Simulation summary

Task: estimate the ωB97M-V//ωB97X-D3(BJ) result for the gas-phase dissociation AlH3(NHMe2)⁺ → AlH3 + HNMe2⁺ (remark: not checked against measurements).
Answer: dissociation energy (T = 0 K) 0.84 eV

Task: estimate the ωB97M-V//ωB97X-D3(BJ) result for the SiI$_2$⁻ + H dissociation channel of isolated SiHI$_2$⁻ (remark: not checked against measurements).
Answer: dissociation energy (T = 0 K) 3.17 eV

Q: What does ωB97M-V//ωB97X-D3(BJ) give for the gas-phase dissociation C6H5F⁺ → Ph + F⁺ (parent molecule: fluorobenzene) (remark: not checked against measurements)?
A: The dissociation energy (T = 0 K) is 13.93 eV.

Task: estimate the ωB97M-V//ωB97X-D3(BJ) result for the gas-phase dissociation Bi(NMe2)3⁻ → Bi(NMe2)2 + NMe2⁻ (remark: not checked against measurements).
Answer: dissociation energy (T = 0 K) 1.61 eV